DFT results

Formula & Symmetry & Functional & Split-off energy Δ$_{so}$ [eV] & Spin splitting of the valence band [meV] & SOC-induced conduction-band spin splitting [meV] \\
\hline
CsRbPdF$_6$ & P3m1, #156 & r2SCAN + spin-orbit coupling & 0.21 & 3 & 1 \\